Simulation summary

Ag3Cu2Al (P3m1), neutral aluminum-on-copper antisite defect (AlCu) (site 2 of 2), 24-atom supercell by r2SCAN -> average outward movement of the atoms coordinating the defect site 0.014 Å, greatest distance moved by any host atom 0.050 Å
TiSnS2Se2 (P3m1), neutral titanium vacancy (VTi) (site 2 of 2), 48-atom supercell by HISS (remark: doubtful: the cell, or its vacuum, may be too small for this result) -> calculated maximum gap around the Fermi energy 0.757 eV, calculated E_gap (HOMO-LUMO) 0.757 eV
Ti2TaGe6 (C222), (001) surface, 20.2 Å film by PBEsol -> near-Fermi-level density of states (DOS, window half-width ≈ 0.2 eV) 0.543 states/eV per atom
wurtzstannite Cu2ZnSnS4, niobium-for-tin substitution (NbSn), 1-in-4 replacement by r2SCAN+rVV10 -> total spin magnetic moment of the cell 1 Bohr magnetons, largest local magnetic moment (spin contribution) 0.660 Bohr magnetons